Computed values

Task: estimate the TASK on r2SCAN geometries result for heavily vanadium-doped SiGe (F-43m, 1.5×10²¹ dopant atoms/cm³ on 6.25% of the silicon sites) (non-SOC calculation, ordered alloy host at its undoped r2SCAN lattice constants, periodic neutral impurity array) (remark: not checked against measurements).
Answer: mean energy of the majority-spin V d level in the valence band (above the valence band edge) -0.70 eV, bottom of the majority-spin V d level in the valence band (above the valence band edge) -1.75 eV, top of the majority-spin V d level in the valence band (above the valence band edge) -0.20 eV, filling of the majority-spin V d level in the valence band 99 % and share on V of the majority-spin V d level in the valence band 57 %